DFT results

Q: What does DFT-HSE06 give for LiNbO2 (P63/mmc) (+1% biaxial strain in the (10-10) plane)?
A: The computed smallest direct gap is 2.338 eV, the energy relative to the unstrained cell is 2.126 meV/atom and the mean in-plane stress, positive in tension is 3.573 GPa.

Task: estimate the MS1 result for rocksalt ScSe (No. 225) (+2% biaxial strain in the (001) plane).
Answer: density of states within about 0.2 eV of the Fermi level 0.628 states/eV per atom, mean Fermi velocity 6.469 10⁵ m/s, energy relative to the unstrained cell 8.932 meV/atom and mean in-plane stress, positive in tension 3.836 GPa

Task: estimate the DFT-PBEsol result for monoclinic Ag3 P1 S2 Te2 (No. 5) (remark: doubtful).
Answer: hole mass (harmonic mean over directions) 0.440 m_e

Task: estimate the DFT-HSE06 result for monoclinic Cs1 H1 Se3 (No. 4).
Answer: volume 33.8 Å³ per atom

Q: What does DFT-HSE06 give for trigonal I1 O6 Sc1 Sn1 (No. 149) (+2.4% biaxial strain in the (0001) plane)?
A: The computed band gap is 2.12 eV.

Q: What does SevenNet-0 (machine-learned potential) give for tetragonal Hf4 P1 Si1 (No. 97)?
A: The volume is 18.3 Å³ per atom.

Q: What does DFT-PBEsol give for rhombohedral Ba2 Bi1 O6 Os1 (No. 148) (-1.5% uniaxial strain along [1-100]) (remark: not the ground state; doubtful: the cells may differ in a second way, such as a distortion that only some of them made, so their differences needn't come from the stated change)?
A: The volume is 15.2 Å³ per atom.

Task: estimate the DFT-r2SCAN result for rhombohedral ordered Mg0.5Zn0.5Te (No. 160).
Answer: volume 31.1 Å³ per atom

Task: estimate the DFT-PBEsol result for Cu3AuInSn (P3m1).
Answer: formation energy 0.04 eV per atom

Q: What does DFT-PBEsol give for orthorhombic ordered Mg0.6Zn0.2Cd0.2 (No. 44)?
A: The bulk modulus is 48 GPa.

Task: estimate the DFT-PBEsol result for rhombohedral Cs4 Sb2 Zn1 (No. 166).
Answer: volume 50.8 Å³ per atom

Q: What does DFT-PBEsol give for hexagonal Be1 O1 Te2 Zn2 (No. 186)?
A: The formation energy is -0.62 eV per atom.

Task: estimate the DFT-PBEsol result for hexagonal Pt3 Ta4 (No. 191).
Answer: computed band gap 0.00 eV

Task: estimate the DFT-r2SCAN result for orthorhombic O2 Ti3 V1 Zr2 (No. 44) (-1.2% uniaxial strain along [010]) (remark: without LO-TO splitting).
Answer: highest zone-center phonon 536 cm⁻¹

Q: What does r2SCAN+D3(BJ)-ATM give for ZnCd2Al3Bi3S3 (Cm)?
A: The formation energy is -0.43 eV per atom.

Task: estimate the PET-OMat-S (machine-learned potential) result for tetragonal Fe1 Si2 (No. 123) (+2% uniaxial strain along [001], other dimensions held) (remark: without LO-TO splitting).
Answer: highest zone-center phonon 499 cm⁻¹